According to r²SCAN+rVV10, t-phase Hf0.5Zr0.5O2 (P42/nmc) with 3.12% Zn (cation-site basis) and 1.56% compensating O vacancies (O-site basis) (epitaxial constraint: polar phase (111), biaxial strain 0%, orientation of lowest energy for this phase, 1 SQS, Zr16Hf15ZnO63) has an average bond length of Zn of 1.965 Å.